First-principles data

single Ru adatom on Ru(0001) with a 3:1 Ru:Pb mixed surface layer by DFT (PBEsol) (remark: the added element's arrangement is assumed) -> nearest-neighbor Ru distance at the saddle point of the minimum-barrier hop 2.19 angstrom, adatom z coordinate at the saddle point of the easiest hop, with the clean surface's topmost atom at z = 0 1.08 angstrom, q_Bader at the saddle point of the easiest hop -0.12 e, magnitude of the adatom's Hirshfeld spin moment at the transition state of the lowest-barrier hop 0.00 μ_B
Σ67 (972)[-111] symmetric tilt grain boundary in fcc Ir by DFT (r2SCAN) -> minimum Ir-Ir distance 2.39 angstrom
the reaction Ta(CH3O)3(NH3)* → Ta(CH3O)3* + NH3* on N-terminated ε-TaN(10-11) by rev-vdW-DF2 -> length of the breaking Ta-N bond in the transition state 3.10 angstrom, rigid-slab imaginary frequency at the first-order saddle point, given as a positive number 172 1/cm, q_Bader(ads) at the TS -0.56 e, ΔE_ZPE‡ for the forward reaction -0.06 eV
[In(HPO4)(H2O)5]⁺ in aqueous solution, octahedral, singlet, ligand bound by 1 phosphoryl O, protonated at phosphoryl O; ligand, in any protonation state: phosphate by ωB97M-V/SMD//B3LYP-D4 with no outer waters -> Wiberg bond order from In to the ligand's phosphoryl O 0.47, smallest Wiberg bond order among the In–OH2 bonds 0.31, WBI_max(In–OH₂) 0.32
amorphous InGaZnO4 (cooled at 270 K/ps), O atom (bonded to 2 In and 1 Ga; 3.28 Å from the defect) at an O vacancy holding one H (charge -1; as H on metal; the missing O was bonded to 2 In and 1 Ga; nearest metals Zn at 1.7 Å, In at 2.0 Å, In at 2.5 Å, Zn at 3.0 Å and Ga at 3.5 Å) by LAK on r2SCAN geometries (remark: such values missed their lab check; a learned potential made the glass; it may ionize in a larger cell; metals trap two of the electrons, and in HSE06 such forms are almost never as stable as charge +1) -> ¹⁷O quadrupole coupling constant (C_Q) 5.21 MHz
alpha-Al2O3, C–Si defect pair (CAl–SiAl), charge +2, atom: C with 3 O at 1.30 Å, part of the defect by r2SCAN ΔSCF (remark: such values missed their lab check) -> initial-state contribution to the C 1s core-level shift relative to substitutional C on the Al site in charge state +1 0.32 eV
atomic S adsorbate on the Al-terminated RuAl (100) facet, 1.4 S/nm², most stable site by rev-vdW-DF2 -> lowest of the three S normal-mode frequencies in a rigid host 83 1/cm, intermediate frequency among the three frozen-host vibrational modes of the sulfur atom 89 1/cm, S vibrational frequency (highest of three modes, frozen lattice) 217 1/cm
Ru atom dissolved interstitially in amorphous InGaZnO4, net charge +4, Fermi energy at midgap, cell average over ground-state sites by PBEsol on r2SCAN geometries (remark: not checked against measurements; a learned potential made the glass) -> heat of solution relative to bulk Ru -0.69 eV, solution energy with a gas-phase Ru atom as reference -8.45 eV
hydroxylated monoclinic HfO2(-111), with 2.3 terminal OH and 2.3 bridging OH per nm², surface O atom (bonded to 2 Hf; accepting an H bond from N; 0.7 Å below the adsorbate-free surface's top heavy atom) beside reacted Sn(NMe2)4 (turned into C8H25N4Sn (with H from the slab, on Hf and O)), coverage 0.76 per nm² by r2SCAN ΔSCF on r2SCAN+rVV10 geometries (remark: its lab check passed, but had no case like this; other products may be lower) -> BE(O 1s) relative to E_vac of the surface prior to adsorption (single-line experimental calibration) 534.34 eV, O 1s binding energy shift relative to the substrate peak -0.87 eV, initial-state part of BE(O 1s) − BE(substrate O 1s) -0.86 eV, final-state contribution to the O 1s core-level shift relative to the substrate peak -0.01 eV
Pca2_1 Hf0.5Zr0.5O2 (111) slab in vacuum (8 cation layers), polar axis along c, alternating Hf and Zr planes, 1 OH⁻ adsorbed on the positive surface and 1 H⁺ on the negative surface per 45 Å² cell by r2SCAN+rVV10 (remark: not checked against measurements) -> tensile surface stress along the 7.14 Å in-plane lattice vector (compression negative) 5.42 N/m, surface stress τ transverse to the 7.14 Å unit-cell edge (τ > 0 tensile) 2.94 N/m, absolute off-diagonal component of the surface stress tensor, with one axis along the 7.14 Å cell edge 0.14 N/m
TiN (100), bare, reaction Ru(dmbd)(CO)3 → Ru(CO)3* + dmbd* (Ru(dmbd)(CO)3 = tricarbonyl(2,3-dimethylbutadiene)ruthenium) at a full inhibitor layer of acetylacetone (enol) (bound by Hacac → C5H7O2* + ½ H2; 3.4 per nm²), less one molecule per cell,, 1.78 nm² surface unit cell by optB88-vdW//r2SCAN+rVV10 (remark: not checked against measurements; from a constrained structure, not a true saddle; its electronic state is in doubt) -> E_TS − E_IS, with the adsorbed state as initial state (IS) 2.78 eV
Ru_Mo defect 4.1 Å beneath the Si-terminated (110) surface of Mo3Si by RPBE on rescaled rev-vdW-DF2 geometries (remark: the same calculation in rev-vdW-DF2 missed its lab check on pure metals) -> substitution energy E_sub (Ru on the Mo site, elemental solid reference states) 0.43 eV
the gas-phase dissociation acnac⁺ (rearranged) → CH3C(O)CHC(CH3)N + CH3⁺, parent molecule: the neutral radical of the 4-methylamino-3-penten-2-onato ligand by ωB97M-V//ωB97X-D3(BJ) (remark: not checked against measurements) -> D(0 K) 6.80 eV
α-cristobalite SiO2 (101) with a trimethylsiloxy grafting density of 2.4 nm⁻² and a surface OH density of 2.4 nm⁻², surface C atom (bonded to 3 H, and to F of the adsorbate; 0.9 Å below the adsorbate-free surface's top heavy atom) beside reacted F2 (split into F (on Si) and CH3F (with CH3 from the slab, with no bond to the surface)), surface coverage 0.61 nm⁻² by r2SCAN on r2SCAN+rVV10 geometries (remark: one of several forms of this termination; other products may be lower) -> ground-state Bader charge of C 0.49 e, atoms-in-molecules (AIM) charge on C with the core vacancy present and its charge counted -0.48 e
gas-phase dissociative electron attachment e⁻ + HfEtCl → HfCl⁻ + C2H5 by r2SCAN-D4//ωB97X-D3(BJ) (remark: not checked against measurements; the spin-orbit correction may lower a closed shell slightly too much) -> thermochemical threshold E_th(0 K) 2.30 eV
Ga2O3 in the amorphous state, O atom (bonded to 3 Ga; 3.81 Å from the defect) at an O vacancy holding one H (charge -1; as H on metal; the missing O was bonded to 3 Ga; nearest metals Ga at 1.5 Å, Ga at 1.7 Å, Ga at 2.2 Å, Ga at 2.9 Å and Ga at 3.4 Å) by DFT (r2SCAN) (remark: such values missed their lab check; a learned potential made the glass; metals trap two of the electrons, and in HSE06 such forms are almost never as stable as charge +1; includes a lasting rearrangement of the glass) -> ¹⁷O quadrupole coupling constant (C_Q) 3.94 MHz, EFG tensor asymmetry 0.49
HfBr4(ads) on clean Co(0001), not dissociated, surface concentration 1.19E14 cm-2 by vdW-DF2 (remark: the same calculation in r2SCAN+rVV10 missed its lab check) -> adsorbate binding energy E_b (more negative = stronger binding) -1.11 eV
gaseous Bi(OtBu)3, name: tris(tert-butoxo)bismuth by ωB97X-D3(BJ) -> charge on the Bi atom from Hirshfeld population analysis (HPA) 0.66 e, least positive Hirshfeld charge on one tert-butoxo ligand -0.25 e, most positive Hirshfeld charge on one tert-butoxo ligand -0.20 e
clean monoclinic ZrO2(-111), reaction Hf(NMe2)4 → Hf(NMe2)3* + NMe2* (dissociative adsorption), surface cell area 1.33 nm² by r2SCAN+rVV10 -> ZPE shift of the forward reaction barrier, from the adsorbed state -0.01 eV, zero-point correction to E_TS, with the separated reactants as the zero of energy -0.02 eV, ZPE contribution to the adsorption energy of the precursor state before reaction -0.01 eV, zero-point vibrational contribution to the energy of reaction, with the separated reactants as the zero of energy and the product as the final state -0.01 eV
neutral F atom interacting with a neutral Tl atom in vacuum, vs. E_cm, classical scattering on the repulsive part of V(r), lowest state found by scalar-relativistic CCSD(T) (remark: not checked against measurements) -> elastic momentum-transfer cross section Q_m at 100 eV 3.48 Å², elastic momentum-transfer cross section Q_m at 300 eV 2.10 Å², elastic momentum-transfer cross section Q_m at 1000 eV 1.08 Å², elastic momentum-transfer cross section Q_m at 3000 eV 0.528 Å²
solution-phase oxidation by HO2⁻ of the Ge–Sn linkage in GeH2(OH)–SnH3 (a cluster mimicking GeSn, with water as solvent), 3 additional explicit water molecules, 1 M etchant, single-step oxidation by LC-ωPBE-D3(BJ)/SMD//B3LYP-D4 (remark: this method missed its lab check) -> Gibbs free energy barrier at 25 °C (largest rise from the reactants or any preceding minimum) 92.7 kJ mol⁻¹, base-10 logarithm of the per-bond Eyring rate in s⁻¹ at 25 °C and an etchant concentration of 1 mol L⁻¹ -3.4
F on O's site in amorphous In-Ga-Zn oxide (In:Ga:Zn = 1:1:2), at an O site originally bonded to Zn at 1.98 Å, In at 2.11 Å, Zn at 2.13 Å, In at 2.21 Å by hybrid DFT (HSE06) (remark: a learned potential made the glass; not checked against measurements; one site in one model) -> E_CBM - E(+/-) -1.06 eV
diamond cubic Si [Fd-3m], interstitial Os, charge -1, spin 1/2, about D2d symmetry, nucleus: Os with 10 Si at 2.46 to 2.71 Å, part of the defect and with the most spin by hybrid DFT (HSE06) (remark: transition-metal guests' couplings missed their lab check; the orbital term is left out, and may be large; the isotropic part lacks core polarization; in a test radical the isotropic part was over 25% off the all-electron value) -> dipolar hyperfine coupling constant T of ¹⁸⁹Os (A_∥ = A_iso + 2T) -29.3 MHz
HBr on a C54 TiSi2(131) surface terminated by both Si and Ti atoms (indexed with a < b < c) by r2SCAN+rVV10//rev-vdW-DF2 (remark: the same calculation in rev-vdW-DF2 missed its lab check; some starts fell apart, so it may be short-lived) -> adsorption energy ΔE_ads (exothermic negative) -0.22 eV